MoSTe (No. 186), 2D slab, 2 layers by r²SCAN+rVV10 (remark: doubtful) -> vacuum work function 3.34 eV
SrPtAs (P63/mmc), (11-20) surface, 6.4 Å film by PBE -> vacuum work function 3.61 eV
Ta$_{2}$AsP (No. 44), (010) surface plane, 6.8 Å film by PBEsol -> vacuum work function 4.78 eV
TiCoSi (No. 62), (100) surface plane, 6.1 Å film by PBEsol -> vacuum work function 4.70 eV
Heusler MnNi2Sb (Fm-3m), (110) surface, 8.4 Å film by r²SCAN -> vacuum work function 4.37 eV
PtCu$_{4}$ (No. 71), (001) surface plane, 6.6 Å film by r²SCAN -> vacuum work function 4.42 eV
CuSnO$_{2}$ (No. 99), 2D slab, 1 layer by LDA+U (remark: doubtful) -> vacuum work function 5.67 eV
Ta$_{2}$NbSnTe$_{4}$Se$_{4}$, 2D slab by PBE -> vacuum work function 4.85 eV
CoWP (No. 62), (001) surface plane, 6.7 Å film by r²SCAN+rVV10 -> vacuum work function 4.38 eV
Ir4Pd (C2/m), (100) surface, 4.0 Å film by LDA -> vacuum work function 5.59 eV
lanthanum aluminum germanide (LaAlGe) (No. 109), (110) surface plane, 6.2 Å film by PBE -> vacuum work function 3.46 eV
IrMn (No. 123), (110) surface plane, 9.2 Å film by LDA (remark: doubtful) -> vacuum work function 5.27 eV